Computed values

formula; symmetry; functional; calculated least direct gap [eV]
MgTiF₆ (magnesium hexafluorotitanate); R3̄; HSE06; 7.05